Simulation summary

a single F-for-O substitution in an amorphous oxide with cation composition In:Ga:Zn = 5:1:3 (O site with d(O–Ga) = 1.79 Å, d(O–Zn) = 1.88 Å, d(O–In) = 2.10 Å in the defect-free cell) was studied in HSE06 (relaxed in HSE06) (remark: a learned potential made the glass; not checked against measurements; one site in one model), where its reaction energy for filling the oxygen vacancy with ½F2 (charge state 0 → +1, Fermi level at the CBM, negative if favorable) equals -4.45 eV and its reaction energy for filling the oxygen vacancy with ½F2 (charge state +2 → +1, Fermi level at the CBM, negative if favorable) equals -3.91 eV. Within DD-PBE0, N on O's site in amorphous In-Ga oxide (In:Ga = 3:1) (at an O site originally bonded to In at 2.13 Å, In at 2.21 Å, In at 2.31 Å, In at 2.64 Å) (remark: a learned potential made the glass; not checked against measurements, and a related check on crystals missed; one site in one model) is found to have a reaction energy for filling the oxygen vacancy with ½N2 (charge state 0 → -1, Fermi level at the CBM, negative if favorable) of 0.60 eV and a reaction energy for filling the oxygen vacancy with ½N2 (charge state +2 → -1, Fermi level at the CBM, negative if favorable) of 1.19 eV. one Cl atom replacing one O atom in amorphous Ga-Zn oxide (Ga:Zn atomic ratio 1:5) (parent site O, CN = 4: Ga (1.82 Å), Zn (1.94, 2.07, 2.11 Å)) was studied in DD-PBE0 (remark: a learned potential made the glass; not checked against measurements; one site in one model), where its reaction energy for filling the oxygen vacancy with ½Cl2 (charge state 0 → +1, Fermi level at the CBM, negative if favorable) equals -0.54 eV and its reaction energy for filling the oxygen vacancy with ½Cl2 (charge state +2 → +1, Fermi level at the CBM, negative if favorable) equals -2.28 eV. Within HSE06 (relaxed in HSE06), a single Cl-for-O substitution in an amorphous oxide with cation composition In:Ga:Zn = 1:4:1 (in place of an O atom that had three Ga nearest neighbors at 1.83, 1.92 and 2.15 Å) (remark: a learned potential made the glass; not checked against measurements; one site in one model) is found to have a reaction energy for filling the oxygen vacancy with ½Cl2 (charge state 0 → +1, Fermi level at the CBM, negative if favorable) of -1.53 eV and a reaction energy for filling the oxygen vacancy with ½Cl2 (charge state +2 → +1, Fermi level at the CBM, negative if favorable) of -1.90 eV. one F atom replacing one O atom in a-InGaZnO4 (O site with d(O–Ga) = 1.86 Å, d(O–Zn) = 1.97 Å, d(O–In) = 2.21 Å in the defect-free cell) was studied in HISS (remark: a learned potential made the glass; not checked against measurements; one site in one model), where its reaction energy for filling the oxygen vacancy with ½F2 (charge state 0 → +1, Fermi level at the CBM, negative if favorable) equals -4.61 eV and its reaction energy for filling the oxygen vacancy with ½F2 (charge state +2 → +1, Fermi level at the CBM, negative if favorable) equals -5.36 eV. one N atom replacing one O atom in amorphous In-Zn oxide (In:Zn atomic ratio 1:5) (at an O position whose bonds to Zn were 1.96, 1.99, 2.01 and 2.09 Å long before the defect was created) was studied in HISS (remark: a learned potential made the glass; not checked against measurements, and a related check on crystals missed; one site in one model), where its reaction energy for filling the oxygen vacancy with ½N2 (charge state 0 → -1, Fermi level at the CBM, negative if favorable) equals -0.05 eV and its reaction energy for filling the oxygen vacancy with ½N2 (charge state +2 → -1, Fermi level at the CBM, negative if favorable) equals -0.02 eV. Within r²SCAN, a single Cl-for-O substitution in an amorphous oxide with cation composition In:Ga:Zn = 1:3:6 (O site with d(O–Ga) = 1.83 Å, d(O–Zn) = 2.04 Å, d(O–In) = 2.13 Å in the defect-free cell) (remark: a learned potential made the glass; not checked against measurements; one site in one model) is found to have a reaction energy for filling the oxygen vacancy with ½Cl2 (charge state 0 → +1, Fermi level at the CBM, negative if favorable) of -2.94 eV and a reaction energy for filling the oxygen vacancy with ½Cl2 (charge state +2 → +1, Fermi level at the CBM, negative if favorable) of -2.56 eV. one F atom replacing one O atom in amorphous Ga-Zn oxide (Ga:Zn atomic ratio 1:1) (O site originally coordinated by two Ga at 1.83 and 1.88 Å and one Zn at 1.99 Å) was studied in r²SCAN (remark: a learned potential made the glass; not checked against measurements; one site in one model), where its reaction energy for filling the oxygen vacancy with ½F2 (charge state 0 → +1, Fermi level at the CBM, negative if favorable) equals -4.33 eV and its reaction energy for filling the oxygen vacancy with ½F2 (charge state +2 → +1, Fermi level at the CBM, negative if favorable) equals -5.18 eV. F on O's site in amorphous In-Ga-Zn oxide (In:Ga:Zn = 10:1:1) (at an O site originally bonded to In at 2.01 Å, In at 2.12 Å, In at 2.14 Å) was studied in HISS (remark: a learned potential made the glass; not checked against measurements; one site in one model), where its reaction energy for filling the oxygen vacancy with ½F2 (charge state 0 → +1, Fermi level at the CBM, negative if favorable) equals -4.08 eV and its reaction energy for filling the oxygen vacancy with ½F2 (charge state +2 → +1, Fermi level at the CBM, negative if favorable) equals -5.11 eV. Within HSE06 (relaxed in HSE06), F on O's site in amorphous In-Ga-Zn oxide (In:Ga:Zn = 2:1:2) (at an O site originally bonded to Ga at 1.90 Å, Zn at 2.05 Å, Zn at 2.05 Å, Zn at 2.05 Å) (remark: a learned potential made the glass; not checked against measurements; one site in one model) is found to have a reaction energy for filling the oxygen vacancy with ½F2 (charge state 0 → +1, Fermi level at the CBM, negative if favorable) of -5.04 eV. Cl on O's site in amorphous In-Ga-Zn oxide (In:Ga:Zn = 3:1:1) (at an O site originally bonded to Zn at 1.96 Å, Zn at 2.06 Å, In at 2.08 Å, Zn at 2.14 Å) was studied in HSE06 (remark: a learned potential made the glass; not checked against measurements; one site in one model), where its reaction energy for filling the oxygen vacancy with ½Cl2 (charge state 0 → +1, Fermi level at the CBM, negative if favorable) equals -1.94 eV and its reaction energy for filling the oxygen vacancy with ½Cl2 (charge state +2 → +1, Fermi level at the CBM, negative if favorable) equals -1.85 eV. a single F-for-O substitution in an amorphous oxide with cation composition In:Ga:Zn = 1:1:4 (O site, d(O–Zn) = 1.91, 1.95, 1.96 Å and d(O–In) = 2.18 Å in the defect-free cell) was studied in HISS (remark: a learned potential made the glass; not checked against measurements; one site in one model), where its reaction energy for filling the oxygen vacancy with ½F2 (charge state 0 → +1, Fermi level at the CBM, negative if favorable) equals -4.59 eV and its reaction energy for filling the oxygen vacancy with ½F2 (charge state +2 → +1, Fermi level at the CBM, negative if favorable) equals -5.48 eV. Cl on O's site in amorphous In-Zn oxide (In:Zn = 1:2) (mean over sites) was studied in HISS (remark: a learned potential made the glass; not checked against measurements; the sites that gave a value needn't be typical), where its reaction energy for filling the oxygen vacancy with ½Cl2 (charge state 0 → +1, Fermi level at the CBM, negative if favorable) equals -1.67 eV and its reaction energy for filling the oxygen vacancy with ½Cl2 (charge state +2 → +1, Fermi level at the CBM, negative if favorable) equals -2.29 eV. one F atom replacing one O atom in amorphous In-Ga oxide (In:Ga atomic ratio 1:1) (O site originally coordinated by two Ga at 1.84 and 1.85 Å and one In at 2.18 Å) was studied in HSE06 (relaxed in HSE06) (remark: a learned potential made the glass; not checked against measurements; one site in one model), where its reaction energy for filling the oxygen vacancy with ½F2 (charge state 0 → +1, Fermi level at the CBM, negative if favorable) equals -3.97 eV and its reaction energy for filling the oxygen vacancy with ½F2 (charge state +2 → +1, Fermi level at the CBM, negative if favorable) equals -4.77 eV. a single N-for-O substitution in an amorphous oxide with cation composition In:Ga:Zn = 1:1:2 (O position, pre-defect bond distances (Å): 1.98 (Zn), 2.11 (In), 2.13 (Zn), 2.21 (In)) was studied in HISS (remark: a learned potential made the glass; not checked against measurements, and a related check on crystals missed; one site in one model), where its reaction energy for filling the oxygen vacancy with ½N2 (charge state 0 → -1, Fermi level at the CBM, negative if favorable) equals -0.41 eV and its reaction energy for filling the oxygen vacancy with ½N2 (charge state +2 → -1, Fermi level at the CBM, negative if favorable) equals -1.76 eV. a single F-for-O substitution in an amorphous oxide with cation composition In:Ga:Zn = 1:3:2 (parent site O, CN = 4: Ga (1.89 Å), Zn (1.99, 1.99, 2.00 Å)) was studied in DD-PBE0 (remark: a learned potential made the glass; not checked against measurements; one site in one model), where its reaction energy for filling the oxygen vacancy with ½F2 (charge state 0 → +1, Fermi level at the CBM, negative if favorable) equals -4.02 eV and its reaction energy for filling the oxygen vacancy with ½F2 (charge state +2 → +1, Fermi level at the CBM, negative if favorable) equals -4.56 eV. Within r²SCAN, one F atom replacing one O atom in amorphous In-Ga oxide (In:Ga atomic ratio 1:5) (O site originally coordinated by two Ga at 1.87 and 1.94 Å and one In at 2.16 Å) (remark: a learned potential made the glass; not checked against measurements; one site in one model) is found to have a reaction energy for filling the oxygen vacancy with ½F2 (charge state 0 → +1, Fermi level at the CBM, negative if favorable) of -4.42 eV and a reaction energy for filling the oxygen vacancy with ½F2 (charge state +2 → +1, Fermi level at the CBM, negative if favorable) of -4.86 eV. Within DD-PBE0, one N atom replacing one O atom in amorphous In-Zn oxide (In:Zn atomic ratio 2:1) (O site, d(O–In) = 2.09, 2.22, 2.25 Å and d(O–Zn) = 2.47 Å in the defect-free cell) (remark: a learned potential made the glass; not checked against measurements, and a related check on crystals missed; one site in one model; includes a lasting rearrangement of the glass) is found to have a reaction energy for filling the oxygen vacancy with ½N2 (charge state 0 → -1, Fermi level at the CBM, negative if favorable) of 0.77 eV and a reaction energy for filling the oxygen vacancy with ½N2 (charge state +2 → -1, Fermi level at the CBM, negative if favorable) of 1.71 eV. Within HISS, Cl on O's site in amorphous In-Ga-Zn oxide (In:Ga:Zn = 2:1:1) (at an O site originally bonded to In at 2.10 Å, In at 2.17 Å, In at 2.19 Å, In at 2.38 Å) (remark: a learned potential made the glass; not checked against measurements; one site in one model) is found to have a reaction energy for filling the oxygen vacancy with ½Cl2 (charge state 0 → +1, Fermi level at the CBM, negative if favorable) of -1.71 eV and a reaction energy for filling the oxygen vacancy with ½Cl2 (charge state +2 → +1, Fermi level at the CBM, negative if favorable) of -3.33 eV. one N atom replacing one O atom in a-Ga2O3 (site average) was studied in DD-PBE0 (remark: a learned potential made the glass; not checked against measurements, and a related check on crystals missed), where its reaction energy for filling the oxygen vacancy with ½N2 (charge state 0 → -1, Fermi level at the CBM, negative if favorable) equals -1.38 eV and its reaction energy for filling the oxygen vacancy with ½N2 (charge state +2 → -1, Fermi level at the CBM, negative if favorable) equals -4.05 eV. N on O's site in amorphous In-Ga oxide (In:Ga = 1:2) (at an O site originally bonded to Ga at 1.88 Å, Ga at 1.94 Å, Ga at 2.03 Å, Ga at 2.07 Å) was studied in DD-PBE0 (remark: a learned potential made the glass; not checked against measurements, and a related check on crystals missed; one site in one model), where its reaction energy for filling the oxygen vacancy with ½N2 (charge state 0 → -1, Fermi level at the CBM, negative if favorable) equals -0.18 eV and its reaction energy for filling the oxygen vacancy with ½N2 (charge state +2 → -1, Fermi level at the CBM, negative if favorable) equals -1.31 eV. N on O's site in amorphous In-Zn oxide (In:Zn = 5:1) (at an O site originally bonded to Zn at 1.93 Å, In at 2.10 Å, In at 2.14 Å) was studied in r²SCAN (remark: a learned potential made the glass; not checked against measurements, and a related check on crystals missed; one site in one model; in a larger cell the conduction band may take its electrons), where its reaction energy for filling the oxygen vacancy with ½N2 (charge state 0 → -1, Fermi level at the CBM, negative if favorable) equals 1.21 eV and its reaction energy for filling the oxygen vacancy with ½N2 (charge state +2 → -1, Fermi level at the CBM, negative if favorable) equals 2.97 eV. Within HISS, one F atom replacing one O atom in a-In2O3 (site average) (remark: a learned potential made the glass; not checked against measurements; the sites that gave a value needn't be typical) is found to have a reaction energy for filling the oxygen vacancy with ½F2 (charge state 0 → +1, Fermi level at the CBM, negative if favorable) of -4.86 eV and a reaction energy for filling the oxygen vacancy with ½F2 (charge state +2 → +1, Fermi level at the CBM, negative if favorable) of -4.66 eV. a single Cl-for-O substitution in an amorphous oxide with cation composition In:Ga:Zn = 2:3:1 (at an O site with original Ga–O bonds of 1.94 and 2.06 Å and In–O bonds of 2.23 and 2.37 Å) was studied in HSE06 (remark: a learned potential made the glass; not checked against measurements; one site in one model), where its reaction energy for filling the oxygen vacancy with ½Cl2 (charge state 0 → +1, Fermi level at the CBM, negative if favorable) equals -1.82 eV and its reaction energy for filling the oxygen vacancy with ½Cl2 (charge state +2 → +1, Fermi level at the CBM, negative if favorable) equals -1.77 eV. Within DD-PBE0, a single F-for-O substitution in an amorphous oxide with cation composition In:Ga:Zn = 3:2:1 (original O-site coordination: 1 Zn + 2 In at 2.01, 2.04 and 2.10 Å, respectively) (remark: a learned potential made the glass; not checked against measurements; one site in one model) is found to have a reaction energy for filling the oxygen vacancy with ½F2 (charge state 0 → +1, Fermi level at the CBM, negative if favorable) of -3.85 eV and a reaction energy for filling the oxygen vacancy with ½F2 (charge state +2 → +1, Fermi level at the CBM, negative if favorable) of -4.46 eV. Within HISS, N on O's site in amorphous In-Ga-Zn oxide (In:Ga:Zn = 4:1:1) (at an O site originally bonded to Ga at 1.82 Å, In at 2.11 Å, In at 2.17 Å) (remark: a learned potential made the glass; not checked against measurements, and a related check on crystals missed; one site in one model) is found to have a reaction energy for filling the oxygen vacancy with ½N2 (charge state 0 → -1, Fermi level at the CBM, negative if favorable) of 0.52 eV and a reaction energy for filling the oxygen vacancy with ½N2 (charge state +2 → -1, Fermi level at the CBM, negative if favorable) of 0.57 eV.